gas-phase DEA channel CHF2OCH3 + e⁻ → CHF2⁻ + OCH3, parent molecule: difluoromethyl methyl ether by B2GP-PLYP-D3(BJ)//ωB97X-D3(BJ) (remark: not checked against measurements) => minimum energy thermochemically required for the reaction at 0 K 3.62 eV